Computed values

Calculations on the band of the symmetric C-H stretch of CH3 bonded to N (4 modes per cell) at the reacting site after the step N-H* + Hf(NMe2)4 → N-Hf(NMe2)3* + HNMe2 on β-Si<sub>3</sub>N<sub>4</sub>(0001) (NH<sub>2</sub>: 6.0 nm⁻², NH: 6.0 nm⁻²) (1.5 nm² supercell) with DFT (PBEsol) (remark: not checked against measurements; the product may have lower forms; rough, from few k-points) yield an integrated IR absorption intensity per cell, summed over both in-plane polarisations of 580 km/mol.
Calculations on an O vacancy holding one H (charge 0; as H on metal; the missing O was bonded to 2 In and 2 Ga; nearest metals Ga at 1.9 Å, Ga at 2.1 Å, In at 2.2 Å, In at 2.6 Å and Ga at 3.4 Å) in amorphous In-Ga-O with In:Ga = 2:1 with HSE06 hybrid DFT (remark: not checked against measurements; a learned potential made the glass; it may ionize in a larger cell) yield an energy relative to the average of the two neighboring charge states (positive if this form is never stable) of 0.86 eV.
With PBEsol + non-self-consistent spin-orbit coupling on rescaled r2SCAN geometries, we obtain for a free-standing 1.77 nm thick (001) film of tetragonal niobium arsenide NbAs (I4<sub>1</sub>md) (thickness: 12 atomic layers, termination: asymmetric (Nb on top), top-side adsorbate: ordered F at 8.3 atoms/nm², temperature: 300 K, transport axis: in-plane <100> with the lower conductance) (remark: not checked against measurements) a width-normalised Sharvin conductance G<sub>Sh</sub>/W of 4.51 G₀/nm, a G<sub>ballistic</sub>/A of 0.199 ×10¹⁵ S/m², a (G<sub>bal</sub>/A)/(G<sub>bal</sub>/A)_bulk of 4.29 and a conductivity relative to bulk at the same constant relaxation time of 2.92.
With r2SCAN+rVV10, we obtain for a Zr atom (in C9H17N2Zr; bonded to 2 N and 5 C, and to 3 O of the surface) of the adsorbed product of the step O-H* + ZrCp(NMe2)3 → O-Zr(C5H5)(NMe2)2* + HNMe2 on hydroxyl-terminated α-Al<sub>2</sub>O<sub>3</sub>(0001) at a bridging OH coverage of 15.3 nm⁻² (adsorbed at a surface density of 0.73 × 10¹⁴ per cm²) (remark: the product may have lower forms) a minimum bond distance r<sub>min</sub>(Zr–N) of 2.18 angstrom, a longest Zr-N bond distance of 2.19 angstrom, a minimum bond distance r<sub>min</sub>(Zr–C) of 2.58 angstrom, a longest Zr-C bond distance of 2.62 angstrom, a minimum adsorbate–substrate bond length d(Zr–O) of 2.08 angstrom and a maximum Zr–O bond distance to the substrate of 2.46 angstrom.
With transition-state theory on r2SCAN+rVV10, we obtain for the reaction La-O + H2O → La-OH + H-O of one molecule with one La-O bond in a-LaAlO<sub>3</sub> (for cleavage of one typical La–O bond of length 2.5 Å, La center bound to 8 O, departing O bound to 1 Al and 3 La, angles at O of 92°, 98° and 104° to the bond) (remark: not checked against measurements; a learned potential made the glass; other bonds change too; may be several orders of magnitude too high; the search is unsure in glasses with a metal; rough, as the saddle's unstable mode wasn't resolved; the attacked bond doesn't fully break; a higher saddle may lie on the way; no tunnelling or back reaction) a log10 of the reaction rate per bond in s⁻¹ at 25 °C, in equilibrium with the gas at 1 bar of -2.3.
With rev-vdW-DF2, we obtain for an ordered monolayer of the alcohol C18H38O (R-OH → RO* + H*, R = octadecyl, H* on a surface anion) on pristine Cu<sub>2</sub>O(111) (areal density 4.84 nm⁻², 3-molecule supercell) (remark: not checked against measurements; a non-stoichiometric surface may be more stable; not every molecule is bonded to the surface; protons moved, so the layer isn't quite the equation's product; includes a rearrangement of the surface) a SAM formation energy per molecule vs the unfunctionalized surface and gas-phase precursor (negative if exothermic) of -2.48 eV and an area-normalized reaction energy with respect to the uncoated substrate and the vapor (negative values favorable) of -12.0 eV/nm².
Calculations on interstitial hydrogen in amorphous indium gallium oxide (In:Ga = 1:5) (averaged over 4 sites with the hydroxyl O coordinated by 1 In and 2 Ga) with HSE06 hybrid DFT (remark: a learned potential made the glass; not checked against measurements) yield a lowest single-hop barrier, charge +1, proton hopping to another O of 0.98 eV.
Calculations on an O atom (neighbours Zn at 1.99 Å (which has 4 O), Zn at 2.02 Å (4 O), Zn at 2.07 Å (4 O), In at 2.11 Å (5 O); 2.87 Å from the defect) at an O vacancy (charge +1; the missing O was bonded to 4 In; nearest metals In at 1.9 Å, In at 2.2 Å, In at 2.7 Å, In at 2.7 Å and Zn at 3.1 Å) in amorphous In-Zn-O with In:Zn = 1:1 with HSE06 on r2SCAN geometries (remark: not checked against measurements; a learned potential made the glass; it may ionize in a larger cell; this form is never the stable one in HSE06) yield a ¹⁷O isotropic hyperfine coupling constant of -70.2 MHz, a ¹⁷O hyperfine coupling A<sub>xx</sub> (smallest-magnitude principal value) of -58.4 MHz, a ¹⁷O hyperfine coupling A<sub>yy</sub> (intermediate-magnitude principal value) of -58.7 MHz and a largest-magnitude principal component of the oxygen-17 hyperfine interaction of -93.5 MHz.
Calculations on heavily antimony-doped In<sub>2</sub>O<sub>3</sub> (Ia-3) with 6.25% indium-site substitution (1.9×10²¹ cm⁻³) (periodic array of neutral dopants, site beside 6 O, at the undoped r2SCAN lattice, site symmetry -3) with r2SCAN meta-GGA (remark: not checked against measurements) yield a mean Sb nearest-neighbour bond length of 2.226 angstrom, a shift of Sb away from its nominal lattice site of 0.00 angstrom and an average nearest-neighbor distance of the replaced atom in the undoped crystal of 2.183 angstrom.
Calculations on the gas-phase reaction Ge(OtBu)4 + H2S → Ge(OtBu)3(SH) + tBuOH with r2SCAN-D4//PBE0-D3(BJ) (remark: not checked against measurements) yield a ΔH<sub>rxn</sub> at 298 K of 3.9 kJ mol⁻¹.
With r2SCAN+rVV10, we obtain for a surface Ni atom (bonded to 6 Al and 4 Ni, and to Cl of the adsorbate; 0.2 Å below the adsorbate-free surface's top heavy atom; one of 2 alike) beside reacted SOCl2 (split into OS (on Al and Ni) and 2 × Cl (on Al and Ni)) on clean NiAl(110) surface (adsorbed at a surface density of 1.08 × 10¹⁴ per cm²) (remark: other products may be lower) a minimum bond distance r<sub>min</sub>(Ni–Al) of 2.37 angstrom, a longest Ni-Al bond distance of 2.59 angstrom, a minimum Ni–Ni bond length of 2.72 angstrom, a max. Ni-Ni bond distance of 2.86 angstrom and a distance from surface Ni to the bonded Cl atom of the adsorbate of 2.47 angstrom.
With ωB97X-D3(BJ), we obtain for gaseous V(OMe)4 (name: tetramethoxovanadium) a Hirshfeld partial charge on vanadium of 0.56 e, a Hirshfeld q(OMe) per ligand of -0.14 e, a Hirshfeld ρ<sub>s</sub>(V) of 0.93 and a Hirshfeld spin population on each methoxy ligand of 0.02.